With HSE06, we obtain for Si on C's site near the interface of nitrided SiO2 on the polar faces of 4H-SiC (3.1 Å into the 4H-SiC from interface 2, the C face, (000-1), of 4H-SiC against nitrided SiO2, at a site bonded to 4 Si) (remark: one site in one model; this method missed its lab check) an isotropic C-13 hyperfine coupling of the atom with the most spin (charge state +1) of 100.1 MHz.